First-principles data

compound	case	method	partial charge on Cd from IAO population analysis [e]	intrinsic atomic orbital charge on the 5-aminotetrazolate ligand [e]	average IAO charge per water ligand [e]	IAO fragment charge of the hydroxido ligand [e]	max q_IAO(H) [e]
aqueous [Cd(CH2N5)(OH)(H2O)4]	distorted octahedral, singlet, ligand bound by 1 ring N; ligand, in any protonation state: 5-aminotetrazolate	ωB97M-V/SMD//B3LYP-D4 with no outer waters	1.53	-0.80	0.02	-0.82	0.426